{"formula": "HfRuFeSi", "sg": "Imm2", "xc": "HSE06", "lattice constant a [Å]": 6.016, "density [g/cm³]": 11.09, "mean distance to the nearest neighbour [Å]": 2.605, "mean distance from Hf to its 8 nearest neighbours [Å]": 2.605}
{"formula": "YHfZn4", "sg": "P4/mmm", "xc": "r2SCAN+SOC", "volume [Å³/atom]": 17.6}